| compound | case | functional | lowest Hirshfeld spin population on one methyl ligand | highest Hirshfeld spin population on one methyl ligand |
|---|---|---|---|---|
| gaseous Ga(EtCp)Me2⁻ | doublet, anion of: (ethylcyclopentadienyl)dimethylgallium | ωB97X-D3(BJ) | 0.09 | 0.10 |
| gaseous SiHMe3⁺ | doublet, cation of: trimethylsilane | ωB97X-D3(BJ) | 0.05 | 0.69 |